Computed values

[r2SCAN] Ni₁₁Bi₃As₁₀(0001) surface (R3̄m, #166): adsorption energy of H by r2SCAN = 0.30 eV
[r2SCAN] Fe3Pd2CuSb3 (Cmme), (001) surface: adsorption energy of H by r2SCAN = 0.53 eV, adsorption energy of CO by r2SCAN = -0.68 eV, adsorption energy of H less that of CO by r2SCAN = 1.21 eV